gas-phase reaction AlCl2(NEt2) → AlCl2 + NEt2 | r2SCAN-D4//PBE0-D3(BJ) (remark: not checked against measurements) | DH_298 (bond dissociation enthalpy) 353.5 kJ mol⁻¹